r2SCAN predicts that Si substituting for Hf at the (101) twin boundary in monoclinic HfO2 (substituting for Hf 1.6 Å from the boundary plane, charge 0, one solute atom per 0.82 nm²) (remark: not checked against measurements) has a segregation energy from a substitutional site in bulk HfO2 (negative if bound) of -1.15 eV.